Calculated properties

Substitutional Sn on the Al site in strontium aluminum niobium oxide (SrAlNbO5) (space group C2/c, #15) (on 1 of 4 sublattice sites) was studied in HLE17, where its total magnetic moment per cell equals 1.002 μB and its maximum local spin moment equals 0.198 μB.
Within rVV10, substitutional Ge on the B site (site 2 of 2) in BS2 (space group P21/c, #14) (on 1 of 8 sublattice sites) (remark: doubtful) is found to have a total magnetic moment per cell of 0.328 μB and a maximum local spin moment of 0.040 μB.
Within hybrid DFT (HSE06), substitutional P on the Cu site in cuprite Cu2O (on 1 of 32 sublattice sites) is found to have a total magnetic moment per cell of 2 μB and a maximum local spin moment of 0.467 μB.
Within r²SCAN+rVV10, neutral antisite Os on the Fe sublattice in double perovskite OsFeCa2O6 (supercell of 40 atoms) (remark: doubtful) is found to have a total magnetic moment per cell of 24 μB and a maximum local spin moment of 3.973 μB.